regular Si–Si bond with an extra H near the interface of SiO<sub>2</sub> on Si<sub>0.75</sub>Ge<sub>0.25</sub>(001) strained to the silicon lattice, 1.5 Å into the Si0.75Ge0.25 from interface 1
functional: TASK
remark: one site in one model; shallow levels aren't counted; the passivant doesn't stay bonded at the defect; the defect moves or rebonds away from this site
stable charge state at the VBM of Si<sub>0.75</sub>Ge<sub>0.25</sub>: 0.00 e
stable defect charge state at E<sub>F</sub> = E<sub>C</sub> of Si<sub>0.75</sub>Ge<sub>0.25</sub>: -1 e

substitutional P on the Si site near the interface in the HfO<sub>2</sub>/SiO<sub>2</sub>/Si<sub>0.75</sub>Ge<sub>0.25</sub>(001) stack, Si<sub>0.75</sub>Ge<sub>0.25</sub> strained to Si, 2.1 Å into the Si0.75Ge0.25 from interface 1, the upper (001) face of Si0.75Ge0.25 against SiO2
functional: HISS
remark: one site in one model; shallow levels aren't counted; includes a wider rearrangement of the stack
stable charge state at the VBM of Si<sub>0.75</sub>Ge<sub>0.25</sub>: 1 e
stable defect charge state at E<sub>F</sub> = E<sub>C</sub> of Si<sub>0.75</sub>Ge<sub>0.25</sub>: 0.00 e

Ti on Si's site near the interface of pseudomorphic Si0.75Ge0.25 on Si(001), 2.0 Å into the Si from interface 1, at a site bonded to 4 Si
functional: HISS
remark: one site in one model; shallow levels aren't counted
stable charge state at the VBM of Si<sub>0.75</sub>Ge<sub>0.25</sub>: 0.00 e
stable defect charge state at E<sub>F</sub> = E<sub>C</sub> of Si<sub>0.75</sub>Ge<sub>0.25</sub>: -1 e